DFT results

According to rev-vdW-DF2, the band of the Al-O stretch of OH bonded to two Al (mixed with the Al-O stretch of OH bonded to two Al and Ru; one mode per cell) at the reacting site after the step O-H* + Ru(EtCp)2 → O-Ru(EtCp)* + EtCpH on hydroxylated α-Al2O3(0001), with 15.3 bridging OH per nm² (1.4 nm² cell) (remark: such values missed their lab check in r2SCAN+rVV10; the product may have lower forms; less sure, as it couples to atoms that were held) has a harmonic vibrational wavenumber ν̃ of 616 cm⁻¹.

According to PBEsol, the band of the O-H stretch of hydrogen-bonded OH bonded to two Hf (one mode per cell) at the reacting site after the step O-H* + SiH3(NSi2H6) → O-SiH3* + disilazane on OH-covered monoclinic HfO2(-111) (2.3 terminal OH nm⁻², 2.3 bridging OH nm⁻²) (in-plane cell area of 1.3 nm²) (remark: such values missed their lab check in r2SCAN+rVV10; the product may have lower forms) has a harmonic vibrational wavenumber ν̃ of 2793 cm⁻¹.

At the r2SCAN+rVV10 level, the band of the Hf-O stretch of O bonded to Hf and Y (one mode per cell) at the reacting site after the step Y-O-H* + HfCl4 → Y-O-HfCl3* + HCl (earlier: YCp3 binds at O-H and loses Cp as CpH, then H2O replaces the grafted group's Cp with OH, releasing CpH (twice)) on α-cristobalite SiO2(101) with 4.9 single silanols per nm² (1.6 nm² cell) (remark: such values missed their lab check in r2SCAN+rVV10; one OH had gained or lost an atom beforehand, which the equation doesn't show; the product may have lower forms) shows a harmonic vibrational wavenumber ν̃ of 829 cm⁻¹ and a harmonic frequency of the deuterated isotopologue (D replacing H) of 829 cm⁻¹.

At the rev-vdW-DF2 level, the band of the rock of NH2 bonded to Si (3 modes per cell) at the reacting site before the step N-H* + Si(nPr)Cl3 → N-Si(nPr)Cl2* + HCl on β-Si3N4(0001) with 6.0 NH2 and 6.0 NH per nm² (1.5 nm² cell) (remark: such values missed their lab check in r2SCAN+rVV10) shows a harmonic freq. (intensity-weighted avg.) of 863 cm⁻¹.

At the r2SCAN+rVV10 level, the band of the antisymmetric deformation of SiH3 bonded to Ge (2 modes per cell) at the reacting site after the step SiH3CH3(g) → SiH3* + CH3* (at the two atoms of one dimer (bare Si and bare Ge)) on otherwise H-covered Si(001)-2×1 (2.4 nm² cell) (remark: the product may have lower forms) shows a harmonic freq. (intensity-weighted avg.) of 939 cm⁻¹ and a harmonic frequency of the deuterated isotopologue (D replacing H) of 673 cm⁻¹.

According to PBEsol, the band of the symmetric Ru-C stretch of CH bonded to two C and Ru (one mode per cell) at the reacting site after the step RuCp2 → Ru(C5H5)* + C5H5* on Ru(0001) + 1/4 ML O (hcp hollows, 2×2) (in-plane cell area of 1.0 nm²) (remark: such values missed their lab check in r2SCAN+rVV10; the product may have lower forms) has a harmonic vibrational wavenumber ν̃ of 365 cm⁻¹.

According to HSE06 at r2SCAN's lattice, a defect pair of a scandium-site vacancy and a hydrogen interstitial defect (V_{Sc}–H_{i}) in C-type scandium oxide (charge 0, C1 symmetry, local vibrational mode: the 3rd highest of 4, mainly a stretch of O-O) (remark: its lab check passed, but had no case like this) has an ω_harm of 923 cm⁻¹.

At the rev-vdW-DF2 level, the band of the Mo-O stretch of O bonded to Mo (the lower in wavenumber of 2 such; one mode per cell) at the reacting site after the step S-H* + MoO2Cl2 → S-MoO2Cl* + HCl on Ge(100)-(2×1), with one SH and one H on each dimer, and every SH on the same side of the row (1.3 nm² cell) (remark: the product may have lower forms) shows a harmonic vibrational wavenumber ν̃ of 892 cm⁻¹.